CoNiSi4 (P4/mmm) / DFT-PBEsol / density of states N(E) averaged over approximately E_F ± 0.2 eV: 0.196 states/eV per atom
bcc Mo (110), 8.9 Å slab / DFT-PBEsol (remark: doubtful: it includes the strain energy of another functional's geometry) / surface energy: 3.16 J m-2 [observed: Mo (Im-3m): mean surface energy 1.96 J/m² (at melting point)]